With mBEEF, we obtain for the (110) tetragonal TaPd2Zn surface [#123] (8.0 Å thick film) a density of states within about 0.2 eV of the Fermi level of 0.653 states/eV per atom.

Calculations on a neutral Zn-on-Ge antisite in tetragonal Ru4Zn2SnGe [#123] (32-atom simulation cell, with respect to the elemental phases) with r2SCAN meta-GGA yield a formation energy of 1.08 eV.

Calculations on monoclinic MgCd3HgO5 [#8] with MACE-MPA-0 (machine-learned potential) (remark: doubtful: the cell and its end members may not have kept one structure) yield an energy of mixing from MgCd4O5 and MgHg4O5 in the I4/m structure of 13.80 meV/atom.

Calculations on a Cl dopant on a S site (site 2 of 3) in hexagonal La3CuGeS7 [#173] (substituted fraction x = 1/14) with SevenNet-0 (machine-learned potential) yield a substitution energy of -0.53 eV.